We ran PBEsol on M'-type yttrium orthotantalate (-1.5% biaxial strain in the (010) plane) and found that its lowest Γ-point phonon frequency excluding acoustic modes (imaginary reported as negative) is 120.8 cm⁻¹, its average high-frequency dielectric constant is 4.699 and its polarization-averaged long-wavelength refractive index is 2.168.
We ran SevenNet-0 (machine-learned potential) on Al₂As₅Ga₂In [I4̄m2] and found that its lowest Γ-point phonon frequency excluding acoustic modes (imaginary reported as negative) is 49.35 cm⁻¹.